DFT results

Compound & Space group & Theory & Result \\
\hline
Ca2Au6Zn9 & P6/mmm & r2SCAN & states at Fermi level with spin-orbit coupling 0.38 per eV per atom \\
RbYTe2O8 & C2/c, monoclinic & r2SCAN & field gradient Vzz (Te) 12.6 ×10²¹ V/m²; field gradient's asymmetry (Te) 0.95 \\